When fluorine substituting for oxygen in amorphous indium gallium zinc oxide (In:Ga:Zn = 1:1:2) (avg. over sites) is calculated with HISS (remark: a learned potential made the glass; not checked against measurements), the Fermi level, counted upwards from the conduction band minimum, at which the ion takes two electrons and parts into a neutral O vacancy and a distant ion (charge +1) is 0.03 eV.